Compound	Case	Functional	Remark	Result
underdense amorphous InGaZnO₄ of density 5.24 g/cm³	O atom (neighbours Zn at 2.01 Å (which has 4 O), Zn at 2.01 Å (4 O), In at 2.15 Å (6 O), In at 2.24 Å (6 O); 2.38 Å from the defect) at an O vacancy (charge +2; the missing O was bonded to 2 In and 1 Zn; nearest metals In at 2.0 Å, In at 2.1 Å, Zn at 2.3 Å, Ga at 3.1 Å and Zn at 3.2 Å)	LAK ΔSCF on r2SCAN geometries	not checked against measurements; a learned potential made the glass; includes a lasting rearrangement of the glass; without the cell's charged background, about 0.2 eV higher per unit of positive charge	O 1s XPS binding energy shift vs. the mean over O atoms in the defect-free film 0.35 eV
wurtzite AlN with Mg on 16.7% of the cation sites and Ta on 8.33% of the cation sites	(0001) film at 0% biaxial strain, one quasi-random Al36Mg8Ta4N48 cell, uniform polarization reversal through the layered hexagonal structure	r2SCAN+rVV10	-	mean anion–cation relative displacement 1.161 angstrom; path-averaged Z* per anion -3.01 e
a-InGaO (In:Ga = 3:1)	In atom (bonded to 6 O at 2.06 to 2.55 Å), quenched structure 3, no defects	HSE06 on r2SCAN geometries	such values missed their lab check, which had only other elements; a learned potential made the glass	indium-115 quadrupolar coupling C_Q -344 MHz
a-HfO₂ (6.7 F/nm²)	surface Hf atom (bonded to 5 O and F, and to Cl of the adsorbate; 3.2 Å below the adsorbate-free surface's top heavy atom) beside reacted MoO2Cl2 (split into ClMoO2 (on Hf and O) and Cl (on Hf)), coverage 0.84 × 10¹⁴ cm⁻²	PBEsol ΔSCF on r2SCAN+rVV10 geometries	its lab check passed, but had no case like this; one small patch, and a learned potential made the glass; the surface is metastable, as it has a lower form; other products may be lower; less sure for a transition metal in a compound	ΔBE(Hf 4f7/2) vs. the substrate peak 0.22 eV